In3GaSe4 [P3m1] / MACE-MPA-0+D3(BJ) (machine-learned potential) / ΔE_f: -0.52 eV atom⁻¹
Sr2HfZrO6 [I4/m] / PBEsol (remark: doubtful: it includes the strain energy of another functional's geometry) / ΔE_f: -3.39 eV atom⁻¹
CdSnO3 [R32] / r2SCAN / ΔE_f: -1.60 eV atom⁻¹
alpha-Si3N4 [P31c] / TPSS (remark: doubtful: it includes the strain energy of another functional's geometry) / ΔE_f: -1.17 eV atom⁻¹; vs observed: formation enthalpy -1.26 eV/atom (α)
Rb2Pd3Te4 [Fddd] / LAK (remark: doubtful: it includes the strain energy of another functional's geometry) / ΔE_f: -0.72 eV atom⁻¹
ZnHg5Te6 [P31m] / PET-OMAD-S (machine-learned potential) / ΔE_f: -0.18 eV atom⁻¹
ZnSnO2 [P4mm] / PBE (remark: doubtful: it includes the strain energy of another functional's geometry) / ΔE_f: -1.11 eV atom⁻¹
Li2Cd4PtNi [R-3m] / PBE / ΔE_f: -0.29 eV atom⁻¹